First-principles data

## BrCl5KNa2Y (P1, No. 1)
SCAN results
remark: doubtful
conduction-band effective mass: 4.37 mₑ

## ordered Mg0.25Zn0.75S0.5Te0.25Se0.25 (Pm, No. 6)
PBEsol results
conduction-band effective mass: 0.15 mₑ